Calculated properties

We ran r2SCAN meta-GGA on Mg2Ni12P7 (P-6, hexagonal) and found that its E_form is -0.58 eV atom⁻¹.